Within DFT (PBEsol), Au₄Fe [I4/mmm, tetragonal] is found to have a DOS within ~0.2 eV of EF of 0.539 states/eV per atom, a spin polarization near the Fermi level of -41.94 %, an isotropic shear modulus μ (Hill approximation) of 36.47 GPa, a Young's modulus E in the Hill approximation of 102.2 GPa, an elastic stiffness coefficient c11 of 236.2 GPa and an elastic stiffness coefficient c12 of 128.3 GPa. Within r2SCAN+rVV10, a neutral Fe vacancy in CaFeO2Cl [C2/m] (30-atom cell) (remark: not the ground state) is found to have a net spin magnetization integrated over the cell of 22 μB and a maximum spin magnetic moment on a single atom of 3.710 μB. In3Ga2As3Sb2 [Imm2] was studied in HISS, where its computed smallest direct gap equals 0.466 eV. Within vdW-DF3-opt1, a neutral V_Ti center in InRh₄TiMg₂ [P4/mmm, tetragonal] (32-atom cell) is found to have a DOS within ~0.4 eV of EF of 0.418 states/eV per atom. Within r2SCAN+D3(BJ), a Se_S center in CdMg₃S₄ [P4̄3m, cubic] (1 in 16) is found to have a computed maximum gap around the Fermi energy of 3.227 eV and a computed occupied-unoccupied gap of 3.227 eV. BiInSc₄N₂ [P6̄m2, hexagonal] was studied in DFT-LDA (remark: doubtful: it includes the strain energy of another functional's geometry), where its formation energy per atom equals -1.48 eV atom⁻¹. Within MACE-MPA-0 (machine-learned potential), Re substituting for W (site 3 of 3) in W5Al2C3 [R-3m] (1 in 20) is found to have an energy of substitution of -0.02 eV. Within DFT (r2SCAN), LaCsTe₂ [R3̄m, rhombohedral] is found to have a formation energy per atom of -1.78 eV atom⁻¹. Within r2SCAN+D3(BJ), an atomically thin sheet of Mo₂Nb₂S₃Se₅ [Cm, monoclinic] (2 layers) is found to have a cleaving energy of 0.50 J/m². Within hybrid DFT (HSE06), a neutral V_Ga center (site 3 of 3) in Ga₄Zn₃Sr₂Si [P4̄m2, tetragonal] (30-atom cell, from the pure elements) (remark: doubtful: it includes the strain energy of another functional's geometry) is found to have a defect formation energy of 0.96 eV. Within HISS, an atomically thin sheet of HfSn₂F₈ [C2/m, monoclinic] (1 layer) is found to have an ionization energy of 7.66 eV. ReNaF₆(001) surface [Fm3̄m, cubic] (8.4 Å film) was studied in hybrid DFT (HSE06) (remark: doubtful), where its computed Eg equals 1.90 eV.